First-principles data

| Formula | Space group | expt. | Functional | Remark | Magnetic moment per atom [Bohr magnetons per atom] |
|---|---|---|---|---|---|
| SrV₃NSe₄ | Pmmn | - | HSE06 hybrid DFT | - | 0.0 |
| thorium oxide | Fm3̄m | - | r2SCAN meta-GGA | - | 0.0 |
| Ti₃PtP₂ | Pmm2 | - | r2SCAN+rVV10 | - | 0.0 |
| Fe4N | P-4m2 | Fe4N (Pm-3m): saturation moment per atom = 1.8 μB (approximate, magnetometer) | r2SCAN meta-GGA | - | 0.0 |
| Bi2Se3 | Fd-3m | - | r2SCAN+rVV10 | - | 0.0 |
| Bi₁₄Mo₅O₃₆ | C2 | - | r2SCAN+rVV10 | - | 0.0 |
| YZrNi₂Si₂ | Pmn2₁ | - | r2SCAN meta-GGA | - | 0.0 |
| Au₂Hf₂O₅ | Pmn2₁ | - | r2SCAN meta-GGA | the magnetic order is undecided | 0.0 |
| 2H-molybdenum(IV) sulfide | - | - | rev-vdW-DF2 | - | 0.0 |
| Zr₂AgB₃ | P3̄m1 | - | r2SCAN meta-GGA | - | 0.0 |
| Ga₂CrO₅ | C2/m | - | r2SCAN+U | the magnetic order is undecided | 0.2 |
| ZrSi₂O₆ | C2/c | - | r2SCAN meta-GGA | - | 0.0 |
| Mn₂VTe₅ | C2/m | - | r2SCAN+rVV10 | - | 1.1 |
| Pb₃Fe₄O₉ | R3̄ | - | r2SCAN+U | - | 0.2 |
| RhNbO4 | P21212 | - | r2SCAN meta-GGA | - | 0.0 |
| Cu₂ZnO₂ | P2₁ | - | r2SCAN meta-GGA | - | 0.0 |
| YGe₃N₃ | C222₁ | - | r2SCAN meta-GGA | - | 0.0 |
| Zn₃SnSe₅ | P3m1 | - | r2SCAN+rVV10 | - | 0.0 |
| Sc₂Ir₂B | Imma | - | r2SCAN meta-GGA | the magnetic order is undecided | 0.0 |
| Cu₅InSe₄ | P6₃/mmc | - | r2SCAN+rVV10 | - | 0.0 |
| Cu3Nb2N3S | P21 | - | r2SCAN+rVV10 | - | 0.0 |
| Cu₆GeWS₈ | F4̄3m | - | r2SCAN meta-GGA | - | 0.0 |
| MnTi₂O₆ | I4₁/amd | - | HSE06 hybrid DFT | the magnetic order is undecided | 0.0 |
| dimanganese arsenide | P4/nmm | - | r2SCAN+rVV10 | the magnetic order is undecided | 0.3 |
| RhPS | Pca2₁ | - | r2SCAN meta-GGA | - | 0.0 |
| SnSiSe₃ | Cc | - | rev-vdW-DF2 | - | 0.0 |
| Fr₄SrCdPo₄ | I222 | - | r2SCAN+rVV10 | - | 0.0 |
| Pd₂Cu₂H | Cmce | - | r2SCAN meta-GGA | - | 0.0 |
| ErMnGa | Pnma | - | r2SCAN meta-GGA | 4f moments left out | 0.0 |
| BiPa₂S₆ | P1̄ | - | r2SCAN+rVV10 | - | 0.0 |
| Sr2Ni15Cu2 | R-3m | - | r2SCAN meta-GGA | - | 0.4 |
| Sc₂GaP | Cmcm | - | r2SCAN meta-GGA | - | 0.0 |